crystal; space group; case; functional; result
rhombohedral CN3Ti4; R-3m, no. 166; neutral missing Ti atom (v_{Ti}) (next to 3 C and 3 N), 32-atom supercell; PBEsol; density of states within about 0.4 eV of the Fermi level 0.314 states/eV per atom
monoclinic GeNi3PtSi3; Pm, no. 6; Pd substitutional on Ni (Pd_{Ni}) (next to 2 Ge, 4 Ni and 4 Si), Pd doping level: 8.33%; WC; density of states within about 0.4 eV of the Fermi level 0.298 states/eV per atom
monoclinic SnTe4V; P2/m, no. 10; -; LDA; "density of states within about 0.4 eV of the Fermi level 0.811 states/eV per atom; largest spin moment on one atom 0.000 μB"
trigonal Co2NiSi6; P-3m1, no. 164; -; AM05; density of states within about 0.4 eV of the Fermi level 0.228 states/eV per atom
monoclinic Pt3Se5Te; Cm, no. 8; neutral Te-on-Pt antisite (Te_{Pt}) (next to 5 Se and 1 Te), 27-atom supercell; LDA; density of states within about 0.4 eV of the Fermi level 0.329 states/eV per atom
monoclinic CN2Ti3; P21/m, no. 11; -; PW91; density of states within about 0.4 eV of the Fermi level 0.368 states/eV per atom
monoclinic CGeSi9Sn; Cm, no. 8; Co substitutional on Si (Co_{Si}) (site 6 of 9), Co doping level: 5.56%; PBEsol; density of states within about 0.4 eV of the Fermi level 0.231 states/eV per atom
hexagonal NbS2Se2W; P-6m2, no. 187; vanadium substitutional on Nb, substitution level 1/4; r²SCAN+rVV10; "density of states within about 0.4 eV of the Fermi level 0.228 states/eV per atom; spin polarisation near the Fermi level -3.87 %; net spin moment of the cell 1.988 μB; largest spin moment on one atom 1.370 μB"